| formula | symmetry | case | method | remark | result |
|---|---|---|---|---|---|
| Ba4HfO6 | R-3c, no. 167 | (10-11) face, outermost layer Ba, subsurface O, from the bulk band edges | DFT-HSE06 | - | E_vac − E_VBM 4.6 eV |
| 4H-SiC | P63mc | F on C's site next to vanadium (V, which isn't a vacancy) on Si's site | DFT-HSE06 | F_C–V_Si(+4) may not be converged | (+4/+3) level relative to the valence band maximum 0.14 eV; (+4/+3) level's depth below the conduction band minimum 3.00 eV |
| Al8Si | I4/mmm, no. 139 | (1 0 0) face, outermost layer a half layer of Al2Si, subsurface 3 Al | DFT-r2SCAN | - | outward displacement of the outermost Al atoms relative to the slab centre -0.15 Å; outward displacement of the outermost Si atoms relative to the slab centre -0.23 Å |
| rutile TiO2 | P42/mnm | Pt on Ti's site | r²SCAN with HSE06 band edges | - | (+2/+1) level relative to the valence band maximum 0.63 eV; (+2/+1) level's depth below the conduction band minimum 2.75 eV; (+1/0) level relative to the valence band maximum 0.79 eV; (+1/0) level's depth below the conduction band minimum 2.59 eV; (0/-1) level relative to the valence band maximum 2.70 eV; (0/-1) level's depth below the conduction band minimum 0.68 eV |
| BiTeSe | C2/m, no. 12 | (1 0 -1) face, outermost layer Te, subsurface Bi, from the bulk band edges | DFT-HSE06 | - | E_vac − E_VBM 5.1 eV |
| palmierite-type Ba3Nb2O8 | R-3m | (0001) surface, ending in Ba over 3 O | DFT-r2SCAN | - | outward displacement of the outermost Ba atoms relative to the slab centre -0.18 Å |
| SrMoSiO5 | C2/c, no. 15 | (1 1 0) face, outermost layer Sr, subsurface O, from the bulk band edges | DFT-HSE06 | - | E_vac − E_VBM 1.7 eV |
| Cu3N (tricopper nitride) | Pm-3m, no. 221 | lithium interstitial defect (Li_i) | DD-RSH-CAM | - | (+1/0) level relative to the valence band maximum 1.26 eV; (+1/0) level's depth below the conduction band minimum 0.02 eV |